PBEsol (partly with r2SCAN force constants) + T-matrix and Boltzmann transport predicts that a lanthanum dopant on a silicon site in 3C-silicon carbide (N_defect = 1e20 cm^-3, charge state -1, free-carrier scattering omitted) (remark: the same calculation in r2SCAN missed its lab check on dopants that give free carriers; from a small supercell, whose images affect the defect strongly) has a mean phonon-defect scattering rate τ⁻¹ at 2 THz from the mass perturbation VM alone of 1.7 ns⁻¹, a mean phonon-defect scattering rate τ⁻¹ at 3 THz from the mass perturbation VM alone of 16 ns⁻¹, a mean phonon-defect scattering rate τ⁻¹ at 4 THz from the mass perturbation VM alone of 190 ns⁻¹, a mean phonon-defect scattering rate τ⁻¹ at 6 THz from the mass perturbation VM alone of 170 ns⁻¹, a mean phonon-defect scattering rate τ⁻¹ at 8 THz from the mass perturbation VM alone of 70 ns⁻¹ and a mean phonon-defect scattering rate τ⁻¹ at 12 THz from the mass perturbation VM alone of 65 ns⁻¹.

LAK on r2SCAN geometries gives an O atom (bonded to 1 Ga and 3 Zn at 1.88 to 2.04 Å) in low-density amorphous InGaZnO4 (5.53 g/cm³) (no defects, quench #8) (remark: such values missed their lab check; a learned potential made the glass) a NQCC C_Q for ¹⁷O of -1.89 MHz.

ωB97M-V/SMD//B3LYP-D4 with no outer waters and a literature proton hydration energy predicts that the formation of [ZrBr(OH)3(H2O)2] and H2O from [Zr(OH)4(H2O)2], Br⁻ and H⁺ in aqueous solution (remark: not checked against measurements, and ωB97M-V/SMD's mean absolute error on binding constants is 8.1 log units) has a logarithm of the equilibrium constant (log_10 K) at 25 °C of 5.8 and a standard Gibbs energy of reaction (ΔrG°) at 25 °C of -33.2 kJ mol⁻¹.

rev-vdW-DF2 gives atomic H adsorbed on Ru(0001) precovered with 0.6 cymene per nm² (1.59 nm² cell, cymene: p-cymene) (remark: this method missed its lab check on clean surfaces) a formation energy w.r.t. H2 gas of -0.56 eV.

RPBE on r2SCAN+rVV10 geometries gives one W atom on free-standing monolayer InSe with one Se vacancy in the upper face (remark: the same calculation in r2SCAN+rVV10 missed its lab check; may not be converged; the highest hop lies on one face, not in the crossing) a saddle-point energy for passing through, measured from the free-atom limit of -2.13 eV and a transition-state energy of through-layer migration, adatom on the pristine layer as reference of -1.20 eV.

ωB97M-V//ωB97X-D3(BJ) predicts that gaseous 4-NCC6H4NH2 (name: 4-aminobenzonitrile) has a C(2p) character of the hole left by vertical ionisation of 63 %, a N(2p) character of the hole left by vertical ionisation of 35 % and a hole-orbital RMS radius (vertical ionisation) of 2.4 Å.

PBEsol ΔSCF on r2SCAN+rVV10 geometries predicts that a surface Al atom (bonded to 6 Ni and 2 Al, and to F of the adsorbate; 0.2 Å above the adsorbate-free surface's top heavy atom) beside reacted CF3 (split into CF2 (on Ni) and F (on Al)) on bare NiAl(110) surface (at a coverage of 1.08/nm²) (remark: its lab check passed, but had no case like this; other products may be lower) has an Al 2p3/2 chemical shift referenced to the substrate's own Al 2p3/2 line of 0.34 eV.

r2SCAN+rVV10 predicts that SiMe3Cl adsorbed on hydroxylated wurtzite ZnO(0001), with 5.6 bridging OH per nm² (molecularly adsorbed at 0.92 per nm²) (remark: the slab has an unscreened polarization field; at best metastable, as a reacted form is lower in r2SCAN+rVV10) has a Bader charge on the adsorbate (net, positive for electron loss) of -0.03 e and a vacuum level shift upon adsorption of 0.25 eV.

PBEsol ΔSCF on r2SCAN+rVV10 geometries gives a Si atom (in C3H11HfO3Si; bonded to O and 3 C) of the adsorbed product of the step Hf-O-H* + SiMe3(NMe2) → Hf-O-SiMe3* + HNMe2 (earlier: HfCl4 binds at O-H and loses Cl as HCl, then H2O replaces the grafted group's Cl with OH, releasing HCl (three times)) on α-cristobalite SiO2(101) slab with single (Q3) silanols at a coverage of 4.9 nm⁻² (at a coverage of 0.61/nm²) (remark: not checked against measurements; the product may have lower forms) a ΔBE(Si 2p3/2) vs. Si bonded to N and 3 C in Me3SiNMe2(g) of 0.23 eV.

PBEsol gives the band of the antisymmetric Si-H stretch of SiH3 bonded to Ge (2 modes per cell) at the reacting site after the step SiH3CH3(g) → SiH3* + CH3* (at the two atoms of one dimer (bare Ge and bare Ge)) on otherwise H-passivated Si(001)-(2×1) surface (A_cell = 2.4 nm²) (remark: not checked against measurements; the product may have lower forms) an IIR per cell (E ⊥ surface) of 3.2 km/mol.

ωB97M-V/SMD//B3LYP-D4 gives aqueous-phase, H2PO4⁻-mediated Si–N hydrolysis of the SiN_x cluster model Si(NH2)2(OH)-NHSiH3 (3 extra explicit H2O, [etchant] = 1 M, associative pathway) (remark: this method missed its lab check) a ΔE_elec of the adduct intermediate Int3 vs. separated reactants of -90.1 kJ mol⁻¹, a relative electronic energy of the H-transfer transition state TS4 (separated reactants as zero) of -90.4 kJ mol⁻¹, a relative electronic energy of intermediate 4 (adduct, separated reactants = 0) of -117.3 kJ mol⁻¹, an Eel(TS5, Si–O cleavage) − Eel(separated reactants) of -68.8 kJ mol⁻¹, a ΔE_elec(separated reactants → adduct IM5) of -107.8 kJ mol⁻¹ and an electronic energy of the sixth transition state relative to the separated reactants (H transfer) of -69.2 kJ/mol.

ωB97X-D3(BJ) predicts that the gas-phase reaction between MoOCl3 and CH3OH yielding the addition product Mo(CH3O)(OH)Cl3 has an entropy of the doublet transition state relative to the separated reactants at 298 K and 1 bar of -176.3 J/(mol K) and a ΔE_ZPE (doublet TS minus separated reactants) of -5.4 kJ mol⁻¹.